Computed values

the reaction Rh(EtCp)(chd)* → Rh(chd)* + (EtCp)* on Rh(211), chd: 1,3-cyclohexadiene by rev-vdW-DF2 (remark: this method missed its lab check; DFT didn't follow the whole path; the saddle is mainly another motion than the bond's breaking) => energy barrier for the surface reaction from the adsorbed initial state 0.17 eV, transition-state energy referenced to the vapor-phase reactant -3.45 eV
*CH2CHCCH2O → *CHCHCCH2O + *H over Ru(10-15) by optB88-vdW//rev-vdW-DF2 (remark: the same calculation in rev-vdW-DF2 missed its lab check) => energy barrier for the surface reaction from the adsorbed initial state 0.35 eV
the reaction BH2* → BH* + H* on Ni(111) by rev-vdW-DF2 (remark: this method missed its lab check) => energy barrier for the surface reaction from the adsorbed initial state 0.13 eV
CCHCH2CHCCCH2CO(ads) → CH2CCCHCH2CHC(ads) + CO(ads) on Ir(111) by RPBE//rev-vdW-DF2 => energy barrier for the surface reaction from the adsorbed initial state 0.78 eV
the reaction SiI2OC(CH3)(CHC(CH3)(O))* → SiIOC(CH3)(CHC(CH3)(O))* + I* on Ru/Si-terminated CsCl-type RuSi(110) by optB88-vdW//rev-vdW-DF2 (remark: the same calculation in rev-vdW-DF2 missed its lab check) => energy barrier for the surface reaction from the adsorbed initial state 0.11 eV
the reaction cyclo[CH(O)CH2CHCHCHCH2CH2CH]* → cyclo[CH(O)CH2CHCHCHCHCH2CH]* + H* on Cu(111) by rev-vdW-DF2 (remark: this method missed its lab check) => energy barrier for the surface reaction from the adsorbed initial state 0.70 eV
the reaction Si3H8* → SiH3SiH2* + SiH3* on Si-terminated C54-TiSi2(111) precovered with 10.3 Cl per nm², 1.36 nm² cell by optB88-vdW//rev-vdW-DF2 (remark: the same calculation in rev-vdW-DF2 missed its lab check on clean surfaces' barriers; the surface itself rearranges; the layer rearranges into a lower form than its reference; an adsorbed state may be short-lived; it may split as it lands; the layer has a lower arrangement that the search missed; the saddle has no imaginary mode on a rigid slab; counts from the reactant's rearranged layer; the top may be too high, as its layer is in a higher form than the reactant's; may include a further rebuilding of the surface) => energy barrier for the surface reaction from the adsorbed initial state 2.36 eV
loss of one F atom from adsorbed SiClF to the Si/Ti-terminated Ti5Si3(0001) surface, leaving SiCl* and F* by RPBE//rev-vdW-DF2 (remark: the program warned about an electronic state; the barrier may be too low, as DFT didn't follow the whole path) => energy barrier for the surface reaction from the adsorbed initial state 0.34 eV
reaction Ti(CH3CH(CH3)O)3* → Ti(CH3CH(CH3)O)2* + CH3CH(CH3)O* on N/Ti-terminated TiN(100) by RPBE//rev-vdW-DF2 => energy barrier for the surface reaction from the adsorbed initial state 1.92 eV
CH3N(CH2)CH3(a) → N(CH3)2(a) + CH2(a), θ-CuAl2(001), Al termination by rev-vdW-DF2 (remark: this method missed its lab check) => energy barrier for the surface reaction from the adsorbed initial state 1.04 eV
TiI4(ads) → TiI3(ads) + I(ads) on Al-terminated γ-TiAl(110) by rev-vdW-DF2 (remark: this method missed its lab check; an adsorbed state has a lower form, perhaps behind a barrier; DFT didn't follow the whole path) => energy barrier for the surface reaction from the adsorbed initial state 0.13 eV
CCHCC* → CHC* + C2* on Al/Co-terminated CoAl(110) by r2SCAN+rVV10//rev-vdW-DF2 (remark: the same calculation in rev-vdW-DF2 missed its lab check; the slab's lower magnetic state isn't used) => energy barrier for the surface reaction from the adsorbed initial state 1.09 eV
loss of N(CH3)2 from surface-bound Al(CH2CHCH2)(N(CH3)2), giving Al(CH2CHCH2)* + N(CH3)2*, on Al/Rh-terminated RhAl(110) by optB88-vdW//rev-vdW-DF2 (remark: the same calculation in rev-vdW-DF2 missed its lab check) => energy barrier for the surface reaction from the adsorbed initial state 0.92 eV
the reaction CH3OH* → CH3* + OH* on Si-terminated TaSi2(10-12) by RPBE//rev-vdW-DF2 (remark: a structure isn't fully relaxed; a lower path, on which other bonds change too, may exist) => energy barrier for the surface reaction from the adsorbed initial state 1.11 eV, transition-state energy referenced to the vapor-phase reactant 1.07 eV
*AlHCl2 → *AlCl2 + *H over Mo(110) by optB88-vdW//rev-vdW-DF2 (remark: the same calculation in rev-vdW-DF2 missed its lab check) => energy barrier for the surface reaction from the adsorbed initial state 0.12 eV, transition-state energy referenced to the vapor-phase reactant -2.42 eV
*CHCHCHCHCO → *CCHCHCHCO + *H over Co(0001) by rev-vdW-DF2 (remark: this method missed its lab check) => energy barrier for the surface reaction from the adsorbed initial state 0.39 eV
SiI2OH* dissociation to SiI2* + OH* on Mo3Si(110)-Si by RPBE//rev-vdW-DF2 => energy barrier for the surface reaction from the adsorbed initial state 0.89 eV
reaction AlH(acac)* → Al(acac)* + H* on Al/Ir-terminated IrAl(110), acac: acetylacetonate by optB88-vdW//rev-vdW-DF2 (remark: the same calculation in rev-vdW-DF2 missed its lab check; a bond is so stretched that an adsorbate may be little more than its pieces) => energy barrier for the surface reaction from the adsorbed initial state 0.21 eV
Ta(NH3)Br* → TaBr* + NH3* on TaN(10-11) (ε phase, N-term.) by optB88-vdW//rev-vdW-DF2 (remark: the same calculation in rev-vdW-DF2 missed its lab check; the barrier may be too low, as DFT didn't follow the whole path; the saddle is mainly another motion than the bond's breaking) => energy barrier for the surface reaction from the adsorbed initial state 0.36 eV
the reaction cyclo[CH2CHCHCHCHCHCHCH]* → cyclo[CCH2CHCHCHCHCHCH]* + H* on Si-terminated PtSi(011) (axes b < a < c) by RPBE//rev-vdW-DF2 => energy barrier for the surface reaction from the adsorbed initial state 0.70 eV
SiHF3* → SiHF2* + F* on the Si-terminated NiSi2(111) surface by optB88-vdW//rev-vdW-DF2 (remark: the same calculation in rev-vdW-DF2 missed its lab check) => energy barrier for the surface reaction from the adsorbed initial state 1.11 eV, transition-state energy referenced to the vapor-phase reactant 0.84 eV
AlH3Cl* → AlH2Cl* + H* on the Al-terminated Al3Ta(110) surface by RPBE//rev-vdW-DF2 => energy barrier for the surface reaction from the adsorbed initial state 0.14 eV
reaction Nb(CH3NCH2)(N(CH3)2)4* → Nb(N(CH3)2)4* + CH3NCH2* on Si-terminated NbSi2(10-12) by RPBE//rev-vdW-DF2 (remark: the barrier may be far too high, as the path may not begin at the reactant's lowest pose) => energy barrier for the surface reaction from the adsorbed initial state 0.85 eV
reaction Mo((CH3)3CN)2(N(CH3)2)* → Mo((CH3)3CN)2* + N(CH3)2* on Si-terminated tetragonal MoSi2(112) by optB88-vdW//rev-vdW-DF2 (remark: the same calculation in rev-vdW-DF2 missed its lab check; the barrier may be too low, as DFT didn't follow the whole path) => energy barrier for the surface reaction from the adsorbed initial state 0.37 eV
CH3CH2CH2C* → CH3CH2CHC* + H* on the Al-terminated Al3Ti(110) surface by optB88-vdW//rev-vdW-DF2 (remark: the same calculation in rev-vdW-DF2 missed its lab check) => energy barrier for the surface reaction from the adsorbed initial state 0.60 eV
CH3CH2CHC* → CH3CHCHC* + H* on the Al-terminated RuAl(100) surface by rev-vdW-DF2 (remark: this method missed its lab check) => energy barrier for the surface reaction from the adsorbed initial state 1.04 eV
the reaction SiH2OC(CH3)(CHC(CH3)(O))* → SiHOC(CH3)(CHC(CH3)(O))* + H* on Ni/Si-terminated NiSi(111) by rev-vdW-DF2 (remark: this method missed its lab check; the barrier may be too low, as DFT didn't follow the whole path) => energy barrier for the surface reaction from the adsorbed initial state 0.48 eV
the reaction CH3CH(CH2)NCHCNC* → CH3C(CH2)NCHCNC* + H* on Ni-terminated δ-Ni2Si(100) (axes b < a < c) by RPBE//rev-vdW-DF2 => energy barrier for the surface reaction from the adsorbed initial state 0.80 eV
transfer of one chlorine atom from Al(CH3)2Cl* to the surface, leaving Al(CH3)2*, on Al/Ni-terminated NiAl(110) at an initial coverage of 12.8 Al* per nm², surface cell area 0.94 nm² by optB88-vdW//rev-vdW-DF2 (remark: the same calculation in rev-vdW-DF2 missed its lab check on clean surfaces' barriers; further bonds break past the saddle) => energy barrier for the surface reaction from the adsorbed initial state 0.37 eV, transition-state energy referenced to the vapor-phase reactant -0.90 eV, transition-state energy relative to that on the clean surface, both referenced to the gas phase 0.04 eV
reaction RhCp(CO)2* → RhCp(CO)* + CO* on Si-terminated MnP-type RhSi(011) (axes b < a < c) by RPBE//rev-vdW-DF2 (remark: the barrier may be too low, as DFT didn't follow the whole path) => energy barrier for the surface reaction from the adsorbed initial state 0.48 eV, transition-state energy referenced to the vapor-phase reactant 0.02 eV
reaction Mo(N(CH3)2)4(NH2)* → Mo(HN(CH3)2)(N(CH3)2)3(NH)* on Mo/N-terminated β-Mo2N(001) by RPBE//rev-vdW-DF2 => energy barrier for the surface reaction from the adsorbed initial state 1.28 eV
the reaction CH2NH2* → CH2NH* + H* on Co/Si-terminated CoSi(100) by optB88-vdW//rev-vdW-DF2 (remark: the same calculation in rev-vdW-DF2 missed its lab check) => energy barrier for the surface reaction from the adsorbed initial state 1.42 eV